Calculated properties

According to r2SCAN+rVV10, Mg5InBi4 [P-3m1] has a mean atomic volume of 28.6 Å³/atom.